First-principles data

[r²SCAN] NiCuSn6 (space group R-3, No. 148), Pd replacing Ni (PdNi), site fraction 1/4: length of lattice vector a = 6.280 angstrom, cell length c = 16.33 angstrom, doped-site bond distance d_avg, averaged over the 6 nearest neighbours = 2.670 angstrom, volumetric strain based on volume per atom = 1.116 %
[r²SCAN] Mn2InTaO6 (space group R3, No. 146): length of lattice vector a = 5.364 angstrom, cell length c = 14.21 angstrom
[rev-vdW-DF2] NiS6F2 (space group P-1, No. 2) (remark: doubtful): length of lattice vector a = 4.020 angstrom
[r²SCAN] Fe11CoNi4 (space group C2/m, No. 12): length of lattice vector a = 9.434 angstrom, b = 8.027 angstrom, cell length c = 6.193 angstrom
[r²SCAN] In6Ga6PN9As2 (space group P3m1), far pair: length of lattice vector a = 7.071 angstrom, cell length c = 17.67 angstrom, minimum P–P separation = 5.674 angstrom
[GGA-PBEsol] UOs2 (space group P63/mmc), La substituting for U, 25% La: length of lattice vector a = 5.377 angstrom, cell length c = 8.341 angstrom, mean nearest-neighbor distance d_NN of the dopant site = 2.912 angstrom, volumetric strain based on volume per atom = 2.091 %
[r²SCAN] ordered Sn0.375Si0.625 (space group P-4m2, No. 115): length of lattice vector a = 4.147 angstrom, cell length c = 11.76 angstrom
[r²SCAN] TiVMo6 (space group P4/mmm, No. 123), Nb replacing vanadium (Nb_V), site fraction 1/4: length of lattice vector a = 4.436 angstrom, cell length c = 6.277 angstrom, doped-site bond distance d_avg, averaged over the 8 nearest neighbours = 2.734 angstrom, volumetric strain based on volume per atom = 0.972 %